crystal	space group	method	remark	ω_max(Γ) [cm-1]
WCo3	Pm-3m	PET-OMat-S (machine-learned potential)	without LO-TO splitting	252